Simulation summary

With r2SCAN, we obtain for a Ga atom (bonded to 5 O; 3.90 Å from the defect) at interstitial H (charge +1; as a hydroxyl; nearest metals Zn at 2.2 Å, Ga at 2.4 Å, Zn at 2.6 Å, Zn at 2.7 Å and In at 2.7 Å) in melt-quenched amorphous InGaZnO4 (quench rate 270 K/ps) (remark: such values missed their lab check; a learned potential made the glass) a quadrupole coupling C_Q of ⁷¹Ga of -17.5 MHz and a field-gradient asymmetry η of 0.66.